First-principles data

aqueous cleavage of the Si-H bond of Si(SiH3)(NH2)(OH)-H (a cluster model of silicon with nitrogen) by HF, 3 additional explicit water molecules, 1 M etchant, associative mechanism; ωB97M-V/SMD//B3LYP-D4 (remark: this method missed its lab check); electronic energy of the pre-reaction complex with respect to the separated reactants -50.7 kJ mol⁻¹; electronic energy of the first transition state relative to the separated reactants (Si-F forms and Si-O forms) -24.4 kJ/mol; electronic energy of the intermediate (IM, adduct) relative to the separated-reactant asymptote -64.7 kJ mol⁻¹; electronic energy of the second transition state relative to the separated reactants (Si-H breaks and 3 H transfers) -0.1 kJ/mol; E_elec(PC) rel. to isolated reactants -171.0 kJ mol⁻¹
CH3CH2CH3* on Hf/N-terminated HfN(100); r2SCAN+rVV10//rev-vdW-DF2 (remark: the same calculation in rev-vdW-DF2 missed its lab check on binding energies; the program warned about an electronic state); ΔG_ads (harmonic approximation, 200 °C, 10 Pa) 0.58 eV; ΔG_ads (harmonic approximation, 300 °C, 10 Pa) 0.80 eV; ΔG_ads (harmonic approximation, 400 °C, 10 Pa) 1.02 eV
reactant complex (RC) of HfI4(g) + Si(NH2)4(g) → Hf(NHSi(NH2)3)I3(g) + HI(g), singlet; second reactant: a molecular model of an amino group; surface modeled: silicon nitride; r2SCAN-D4//ωB97X-D3(BJ) (remark: not checked against measurements); enthalpy relative to the separated reactants at 298 K -144.0 kJ mol⁻¹
MoO(C2H5)Cl2/Mo(110); RPBE//rev-vdW-DF2 (remark: the same calculation in rev-vdW-DF2 missed its lab check); E_form (ref. Mo(s), CH4(g), HCl(g), H2O(g), H2(g)) -1.08 eV
underdense amorphous InGaZnO4 of density 4.75 g/cm³, In atom (neighbours O at 2.08, 2.10, 2.11 and 2.38 Å; nearest metal Ga at 3.04 Å; 1.92 Å from the defect) at an O vacancy (charge +1; the missing O was bonded to 1 In and 1 Ga; nearest metals Ga at 1.9 Å, In at 1.9 Å, In at 3.2 Å, Zn at 3.5 Å and Zn at 3.9 Å); LAK on r2SCAN geometries (remark: not checked against measurements; a learned potential made the glass; the isotropic part lacks core polarization; this form is never the stable one in HSE06); ¹¹⁵In Fermi contact hyperfine coupling 1442 MHz; principal ¹¹⁵In hyperfine coupling constant of least magnitude 1366 MHz; ¹¹⁵In HFCC (intermediate-magnitude principal component) 1370 MHz; A_max(¹¹⁵In) (hyperfine principal value of largest magnitude) 1590 MHz
pair of neutral Fe and Sb atoms in vacuum, lowest state found, impact parameter b = 0, vs. E_cm; scalar-relativistic Hartree-Fock (remark: not checked against measurements); closest-approach distance at 3 eV 2.029 Å; closest-approach distance at 10 eV 1.719 Å; closest-approach distance at 30 eV 1.427 Å; closest-approach distance at 100 eV 1.127 Å; closest-approach distance at 300 eV 0.866 Å; closest-approach distance at 1000 eV 0.618 Å
α-quartz SiO2 (P3_221, trigonal), H interstitial defect, total magnetic moment 0 μB for q = +1 and 1 μB for q = 0; r2SCAN (remark: a lower electronic state was found; one charge is never the lowest (negative U); one vibration describes it poorly; from an extrapolated curve; such values missed their lab check); Huang–Rhys factor in charge state 0, starting from the geometry of charge state +1 110
junction with 4 monolayers of bcc W(110) between two fcc Cu(111) electrodes, stack listed bottom to top, 9:7:9 surface unit cells, maximum strain 1.7%, twist between close-packed rows of successive crystals 7° then 7°, leads twinned; r2SCAN (remark: an idealized interface); bottom Cu net Bader charge per unit interface area -2.2 e/nm²; net Bader charge of the W normalized to interface area 4.3 e/nm²; areal Bader charge density of the top Cu -2.2 e/nm²